Simulation summary

- (111) monoclinic Ca2DyRuO6 surface (C2/m): band alignment (HSE06, as a correction to r2SCAN+rVV10) (remark: about 0.8 eV less on a face of like energy; 4f levels left out) HSE06 valence band offset (hole barrier) from InP at the most stable surface 0.68 eV